Computed values

Q: What does harmonic transition-state theory on RPBE//rev-vdW-DF2 give for the elementary step PH₂* → PH* + H* on the Si-terminated (011) surface of MnP-type RhSi (axes b < a < c)?
A: The log10(k_1/s⁻¹), forward step, T = 200 °C is 9.1, the log10(k_1/s⁻¹), forward step, T = 300 °C is 9.8, the log10(k_1/s⁻¹), forward step, T = 400 °C is 10.3 and the log10 of the reverse reaction rate per site in s⁻¹ at unit coverages and 300 °C is 7.7.

Task: estimate the harmonic transition-state theory on RPBE//rev-vdW-DF2 result for the reaction SiH4* + Cl* → SiH3* + HCl* on Co/Si-terminated CoSi(100) precovered with 8.5 Cl per nm² (surface cell area 1.17 nm²) (remark: the surface itself rearranges; the layer rearranges into a higher form than its reference, and a lower one may exist; the barrier may be too high, as the path starts above the reactants' lowest state).
Answer: log10 of the forward rate constant in s⁻¹ at 200 °C, per site at unit coverages -19.0, log10 of the forward rate constant in s⁻¹ at 300 °C, per site at unit coverages -13.9 and log10 of the forward rate constant in s⁻¹ at 400 °C, per site at unit coverages -10.4

Task: estimate the harmonic transition-state theory on r2SCAN+rVV10//rev-vdW-DF2 result for the reaction Al(Me-amd)(CH3)* → Al(Me-amd)* + CH3* on Ru(10-11) (Me-amd: N,N'-dimethylacetamidinate) (remark: the same calculation in rev-vdW-DF2 missed its lab check on barriers).
Answer: log10(k_1/s⁻¹), forward step, T = 200 °C 6.2, log10(k_1/s⁻¹), forward step, T = 300 °C 7.1, log10(k_1/s⁻¹), forward step, T = 400 °C 7.7 and log10 of the reverse reaction rate per site in s⁻¹ at unit coverages and 300 °C 4.0

Q: What does harmonic transition-state theory on rev-vdW-DF2 give for CH₃CCH(a) → CH₃CC(a) + H(a) on the Al-terminated (001) face of θ-CuAl₂ (remark: this method missed its lab check on barriers)?
A: The log10(k_1/s⁻¹), forward step, T = 200 °C is -1.5, the log10(k_1/s⁻¹), forward step, T = 300 °C is 1.1, the log10(k_1/s⁻¹), forward step, T = 400 °C is 3.0 and the log10 of the reaction probability per gas-surface collision at 300 °C is 0.0.

Q: What does harmonic transition-state theory on RPBE//rev-vdW-DF2 give for the fragmentation of adsorbed Ti(C₂H₄)Cl₃ into TiCl₃ and C₂H₄ adspecies on Al-terminated Al₃Ti(110)?
A: The log10(k_1/s⁻¹), forward step, T = 200 °C is 7.9, the log10(k_1/s⁻¹), forward step, T = 300 °C is 8.9, the log10(k_1/s⁻¹), forward step, T = 400 °C is 9.6 and the log10 of the reverse reaction rate per site in s⁻¹ at unit coverages and 300 °C is 11.8.

Q: What does harmonic transition-state theory on optB88-vdW//rev-vdW-DF2 give for the reaction Ir(acac)(CO)2* + O* → Ir(CH3C(O)CC(CH3)O)(CO)2* + OH* on Ir(111) precovered with 5.0 O per nm² (1.61 nm² cell, acac: acetylacetonate) (remark: the same calculation in rev-vdW-DF2 missed its lab check on clean surfaces' barriers; may be too fast, as any rise to the separated fragments isn't counted)?
A: The log10 of the forward rate constant in s⁻¹ at 200 °C, per site at unit coverages is -6.6, the log10 of the forward rate constant in s⁻¹ at 300 °C, per site at unit coverages is -3.4 and the log10 of the forward rate constant in s⁻¹ at 400 °C, per site at unit coverages is -1.1.

Q: What does harmonic transition-state theory on r2SCAN+rVV10//rev-vdW-DF2 give for splitting of CH₃CH(CH₃)NCH(O)CHNCH(CH₃)CH₃* into co-products CH₃CH(CH₃)NCHCHO* and CH₃CH(CH₃)N* on the (111) face of nickel (remark: the same calculation in rev-vdW-DF2 missed its lab check on barriers)?
A: The log10(k_1/s⁻¹), forward step, T = 200 °C is 6.5, the log10(k_1/s⁻¹), forward step, T = 300 °C is 7.7, the log10(k_1/s⁻¹), forward step, T = 400 °C is 8.6 and the log10 of the reverse reaction rate per site in s⁻¹ at unit coverages and 300 °C is -2.0.

Q: What does harmonic transition-state theory on r2SCAN+rVV10//rev-vdW-DF2 give for SiCl₃CH₃(ads) → SiCl₂CH₃(ads) + Cl(ads) on HfSi(210) (Si termination, b < c < a setting) (remark: the same calculation in rev-vdW-DF2 missed its lab check on barriers)?
A: The log10(k_1/s⁻¹), forward step, T = 200 °C is 8.6, the log10(k_1/s⁻¹), forward step, T = 300 °C is 9.3, the log10(k_1/s⁻¹), forward step, T = 400 °C is 9.7, the log10 of the reverse reaction rate per site in s⁻¹ at unit coverages and 300 °C is -6.5 and the log10 of the reaction probability per gas-surface collision at 300 °C is -0.9.

Q: What does harmonic transition-state theory on rev-vdW-DF2 give for the reaction Me-amd* + CH3CH2OH* → HMe-amd* + CH3CH2O* on Cu(111) (HMe-amd: N,N'-dimethylacetamidine, Me-amd: N,N'-dimethylacetamidinate) (remark: this method missed its lab check on barriers)?
A: The log10 of the forward rate constant in s⁻¹ at 200 °C, per site at unit coverages is 12.2, the log10 of the forward rate constant in s⁻¹ at 300 °C, per site at unit coverages is 12.0, the log10 of the forward rate constant in s⁻¹ at 400 °C, per site at unit coverages is 11.9 and the log10 of the reverse reaction rate per site in s⁻¹ at unit coverages and 300 °C is 11.8.

Q: What does harmonic transition-state theory on rev-vdW-DF2 give for the elementary step AlCl₂* + * → AlCl* + Cl* on Mo(110) (remark: this method missed its lab check on barriers)?
A: The log10(k_1/s⁻¹), forward step, T = 200 °C is 12.3, the log10(k_1/s⁻¹), forward step, T = 300 °C is 12.3, the log10(k_1/s⁻¹), forward step, T = 400 °C is 12.3 and the log10 of the reverse reaction rate per site in s⁻¹ at unit coverages and 300 °C is 6.4.

Q: What does harmonic transition-state theory on rev-vdW-DF2 give for the reaction MoO₂Br₂* + SiH₃* → MoO₂Br* + SiH₃Br* on the Si-terminated Mo₃Si(110) surface (remark: this method missed its lab check on barriers; close to its periodic image, so may depend on the cell's size; a lower path, on which other bonds change too, may exist)?
A: The log10 of the forward rate constant in s⁻¹ at 200 °C, per site at unit coverages is 3.3, the log10 of the forward rate constant in s⁻¹ at 300 °C, per site at unit coverages is 5.0, the log10 of the forward rate constant in s⁻¹ at 400 °C, per site at unit coverages is 6.1 and the log10 of the reverse reaction rate per site in s⁻¹ at unit coverages and 300 °C is 5.8.

Task: estimate the harmonic transition-state theory on rev-vdW-DF2 result for the reaction MoO(NH2)(OH)* → MoO2(NH2)* + H* on Mo/N-terminated β-Mo2N(001) (remark: this method missed its lab check on barriers).
Answer: log10(k_1/s⁻¹), forward step, T = 200 °C 4.2, log10(k_1/s⁻¹), forward step, T = 300 °C 5.7, log10(k_1/s⁻¹), forward step, T = 400 °C 6.8 and log10 of the reverse reaction rate per site in s⁻¹ at unit coverages and 300 °C -1.1